- zinc-blende tin carbide (F-43m, no. 216), neutral C(Sn), cell size N_atoms = 32: r2SCAN meta-GGA theoretical width of the largest electronic gap close to EF 0.561 eV, theoretical E_LUMO − E_HOMO 0.561 eV
- Mg3Cd5Se8 (Pm, no. 6), As(Se) (site 6 of 6), 1 out of 16: r2SCAN+D3(BJ) theoretical width of the largest electronic gap close to EF 1.089 eV, theoretical E_LUMO − E_HOMO 0.497 eV
- TiSiO4 (F-43m), V substituting for Si, 1 in 4: r2SCAN meta-GGA theoretical width of the largest electronic gap close to EF 2.951 eV, theoretical E_LUMO − E_HOMO 0.000 eV
- InGa2Al3Sb6 (Pm, no. 6), neutral Ga(Al) (site 3 of 3), cell size N_atoms = 48: HSE06 hybrid DFT theoretical width of the largest electronic gap close to EF 1.183 eV, theoretical E_LUMO − E_HOMO 1.183 eV